DFT results

crystal & space group & system & theory & E$_{vac}$ − E$_{CBM}$ [eV] \\
\hline
Bi3SbSe3 & P21/m & (001) surface, ending in BiSe2 over 2 Bi, from the bulk band edges & HSE06 hybrid DFT & 4.5 \\
(100) Al$_2$GeO$_4$F$_2$ surface & Pnma & top layer a half-occupied layer of O$_2$F$_4$, then 2 Al, from the bulk band edges & HSE06 hybrid DFT & 4.8 \\
(100) Cu$_2$SrS$_2$ surface & Pnma & top layer Cu, then Cu and S, from the bulk band edges & r2SCAN meta-GGA & 3.6 \\
(001) monoclinic V$_2$CoO$_6$ surface & - & top layer O, then V, from the bulk band edges & HSE06 hybrid DFT & 4.0 \\
(110) TiZrCa$_2$Ge$_2$O$_{10}$ surface & P$\bar{1}$ & top layer O, then O, O, O and Ca$_2$ZrTiGe$_2$O$_2$, from the bulk band edges & r2SCAN meta-GGA & 3.7 \\
(010) C$_2$H$_6$K$_3$O$_8$P surface & P$\bar{1}$ & top layer a half-occupied layer of K, then H, from the bulk band edges & HSE06 hybrid DFT & -1.1 \\
(01$\bar{2}$) PdAs$_2$F$_{12}$ surface & P$\bar{1}$ & top layer a half-occupied layer of F, then a half-occupied layer of F, a half-occupied layer of PdAs$_2$, a half-occupied layer of F, a half-occupied layer of F and 2 F, from the bulk band edges & HSE06 hybrid DFT & 6.8 \\
NiMnF6 & R-3 & (01-12) surface, ending in F over 2 F, from the bulk band edges & HSE06 hybrid DFT & 6.5 \\